First-principles data

With r²SCAN, we obtain for an O atom (bonded to 1 In and 2 Ga at 1.84 to 2.12 Å) in a-InGaZnO4 (defect-free, quenched sample 3) (remark: such values missed their lab check; a learned potential made the glass) a ¹⁷O NMR quadrupolar coupling parameter C_Q of 5.44 MHz and an EFG tensor asymmetry of 0.62.